Ti substituting for Al at the Σ3 (112)[1-10] symmetric tilt grain boundary in CsCl-type RuAl, areal solute density 2.29 atoms/nm² by PBEsol + Landauer transport (remark: the same calculation in r2SCAN missed its lab check on pure metals' clean boundaries; may not be converged) -> specific resistance added to the clean boundary's 0.026 fΩ m², specific resistance 0.648 fΩ m², mean electron reflection probability 47.0 %, Landauer conductance per area 0.7251 ×10¹⁵ S/m²
Mg-decorated Σ5 (310)[001] symmetric tilt grain boundary in bcc Mo, replacing Mo, 1.27 solute atoms per nm² by r²SCAN + Landauer transport (remark: this method missed its lab check on pure metals' clean boundaries; may not be converged) -> specific resistance added to the clean boundary's 0.187 fΩ m², specific resistance 0.855 fΩ m², mean electron reflection probability 51.2 %, Landauer conductance per area 0.5986 ×10¹⁵ S/m²
interstitial O at the 31° (-5 -3 4)/(-3 2 1) asymmetric grain boundary in θ-CuAl2, rank 29 among 88 sites, lowest MLIP energy first, solute density 0.91 nm⁻² by LAK + Landauer transport (remark: the same calculation in r2SCAN missed its lab check on pure metals' clean boundaries) -> specific resistance added to the clean boundary's 0.044 fΩ m², specific resistance 1.08 fΩ m², mean electron reflection probability (incident from the (-5 -3 4) grain) 50.8 %, mean electron reflection probability (incident from the (-3 2 1) grain) 49.3 %, Landauer conductance per area 0.4642 ×10¹⁵ S/m²
C at the asymmetric 52.2° grain boundary (3 -4 0)/(2 -11 10) (Σ75) in fcc Ir, lowest configuration found in the search, areal density 5.41 solute atoms/nm² by PBEsol + Landauer transport (remark: the same calculation in r2SCAN missed its lab check on pure metals' clean boundaries; the solute changed the boundary's structure) -> specific resistance added to the clean boundary's 0.12 fΩ m², specific resistance 0.692 fΩ m², mean electron reflection probability (incident from the (3 -4 0) grain) 58.9 %, mean electron reflection probability (incident from the (2 -11 10) grain) 58.3 %, Landauer conductance per area 0.8463 ×10¹⁵ S/m²
N impurity at the hcp Ru (10-13)[1-210] symmetric tilt GB, at interstitial sites, 1.5 atoms nm⁻² of solute by PBEsol + Landauer transport (remark: the same calculation in r2SCAN missed its lab check on pure metals' clean boundaries; may not be converged) -> specific resistance added to the clean boundary's 0.040 fΩ m², specific resistance 0.361 fΩ m², mean electron reflection probability 38.7 %, Landauer conductance per area 1.073 ×10¹⁵ S/m²
B at the Σ11 (113)[1-10] STGB of Rh (fcc), at interstitial sites, 1.19 atoms nm⁻² of solute by r²SCAN + Landauer transport (remark: this method missed its lab check on pure metals' clean boundaries; may not be converged) -> specific resistance added to the clean boundary's 0.011 fΩ m², specific resistance 0.205 fΩ m², mean electron reflection probability 32.7 %, Landauer conductance per area 1.590 ×10¹⁵ S/m²
Si solute at the Cu Σ5(310)[001] STGB (fcc), replacing Cu, 2.47 solute atoms per nm² by r²SCAN + Landauer transport (remark: this method missed its lab check on pure metals' clean boundaries; may not be converged) -> specific resistance added to the clean boundary's 0.113 fΩ m², specific resistance 0.266 fΩ m², mean electron reflection probability 23.3 %, Landauer conductance per area 0.8776 ×10¹⁵ S/m²
Al substituting for Sc at the asymmetric 35.4° grain boundary (1 -4 1)/(-11 -4 5) (Σ27) in L12 Al3Sc, lowest arrangement found, 3.76 antisite atoms per nm² by LAK + Landauer transport (remark: the same calculation in r2SCAN missed its lab check on pure metals' clean boundaries; includes any change in the boundary's own structure) -> specific resistance added to the clean boundary's -0.023 fΩ m²
Mn on the Si sublattice at the (011) twin in C54 TiSi2, 3.53 nm⁻² solute, setting a < b < c by PBEsol + Landauer transport (remark: the same calculation in r2SCAN missed its lab check on pure metals' clean boundaries; what a magnetic solute adds depends strongly on the functional; the functionals differ on the solute's moment; may not be converged) -> specific resistance added to the clean boundary's 1.05 fΩ m², specific resistance 1.83 fΩ m², mean electron reflection probability 52.8 %, Landauer conductance per area 0.2886 ×10¹⁵ S/m²
Mn substituting for Al at the Σ3 (111)[1-10] symmetric tilt grain boundary in CsCl-type NiAl, areal solute density 1.76 atoms/nm² by PBEsol + Landauer transport (remark: the same calculation in r2SCAN missed its lab check on pure metals' clean boundaries; what a magnetic solute adds depends strongly on the functional; may not be converged) -> specific resistance added to the clean boundary's 0.144 fΩ m², specific resistance 0.823 fΩ m², mean electron reflection probability 47.2 %, Landauer conductance per area 0.5728 ×10¹⁵ S/m²
Mo substituting for Ni at the (110) twin boundary in MnP-type NiSi, 2.94 solute atoms per nm² by r²SCAN + Landauer transport (remark: this method missed its lab check on pure metals' clean boundaries; may not be converged) -> specific resistance added to the clean boundary's 0.76 fΩ m², specific resistance 1.93 fΩ m², mean electron reflection probability 53.9 %, Landauer conductance per area 0.2789 ×10¹⁵ S/m²
Si solute at the Al Σ5(310)[001] STGB (fcc), replacing Al, 3.96 solute atoms per nm² by PBEsol + Landauer transport (remark: the same calculation in r2SCAN missed its lab check on pure metals' clean boundaries; may not be converged) -> specific resistance added to the clean boundary's 0.012 fΩ m², specific resistance 0.330 fΩ m², mean electron reflection probability 33.3 %, Landauer conductance per area 1.011 ×10¹⁵ S/m²
phosphorus at a Σ7 (321)[-111] symmetrical tilt grain boundary in body-centered cubic tungsten, at interstitial sites, 5.32 atoms nm⁻² of solute by LAK + Landauer transport (remark: the same calculation in r2SCAN missed its lab check on pure metals' clean boundaries; may not be converged) -> specific resistance added to the clean boundary's 0.81 fΩ m², specific resistance 2.18 fΩ m², mean electron reflection probability 61.3 %, Landauer conductance per area 0.2808 ×10¹⁵ S/m²